DFT results

| compound | symmetry | theory | remark | mean distance from the Au site to its 6 nearest neighbours [Å] |
|---|---|---|---|---|
| BaAuAlH₆ | F-43m | PBEsol | doubtful | 1.974 |
| Au2In5 | C2/m | PBEsol | - | 2.818 |